vdW-DF3-opt2 run on Zr2InC MAX phase (P63/mmc) finished: elastic constant C33 = 225 GPa, elastic constant C44 = 76.2 GPa, elastic constant C66 = 96.3 GPa